DFT results

formula	space group	case	functional	remark	specific surface energy [J/m²]
monosodium phosphoramidate(11-20) surface	P6_3	-	DFT-r2SCAN	-	0.59
RuCaO4(010) surface	Cmcm	-	DFT-r2SCAN	-	0.18
TiNaCsO3(110) surface	Cmcm	-	DFT-r2SCAN	-	0.49
cubic antiperovskite SnSr3O(211) surface	-	-	DFT-r2SCAN	-	0.80
Ta4Ni9Cu3	Pmm2	(100) surface, no spin	DFT-PBEsol	-	2.46
alpha-PbAlO4B(012) surface	-	-	DFT-r2SCAN	-	0.78
InAgCa2Te4(211) surface	I-42m	-	r2SCAN+rVV10	perhaps lowered by a distortion	0.41
RuMo2B2(121) surface	Pnnm	-	DFT-r2SCAN	-	3.08